{"compound": "SrCaCuZn intermetallic", "space_group": "R3m", "method": "r2SCAN+rVV10", "shortest Cu–Zn distance [Å]": 2.47, "shortest Ca–Zn distance [Å]": 3.08, "shortest Sr–Cu distance [Å]": 3.25}
{"compound": "CuCr2O6", "space_group": "P-1", "method": "DFT (r2SCAN)", "shortest Cr–O distance [Å]": 1.61, "shortest Cu–O distance [Å]": 1.93}
{"compound": "Ga7AlAs8", "space_group": "F-43m", "method": "DFT (r2SCAN)", "shortest Al–As distance [Å]": 2.45, "shortest Ga–As distance [Å]": 2.45}
{"compound": "BaFe2IrO8", "space_group": "P-1", "method": "DFT (r2SCAN)", "first-neighbor distance r(O–O) [Å]": 1.44, "shortest Fe–O distance [Å]": 1.82, "shortest Ir–O distance [Å]": 1.90, "shortest Ba–O distance [Å]": 2.61}
{"compound": "CaCuP2O7", "space_group": "P21/c", "method": "DFT (r2SCAN)", "shortest P–O distance [Å]": 1.50, "shortest Cu–O distance [Å]": 1.92, "shortest Ca–O distance [Å]": 2.39}
{"compound": "La2Ti3VO10 (lanthanum titanium vanadium oxide)", "space_group": "I-4m2", "method": "DFT (r2SCAN)", "shortest Ti–O distance [Å]": 1.84, "shortest V–O distance [Å]": 1.97, "shortest La–O distance [Å]": 2.48}
{"compound": "Ni2Co3O8 (nickel cobalt oxide)", "space_group": "C2/m", "method": "DFT (r2SCAN)", "shortest Co–O distance [Å]": 1.82, "shortest Ni–O distance [Å]": 1.88}
{"compound": "Ba3(AsO4)2", "space_group": "R-3m", "method": "DFT (r2SCAN)", "shortest As–O distance [Å]": 1.69, "shortest Ba–O distance [Å]": 2.59}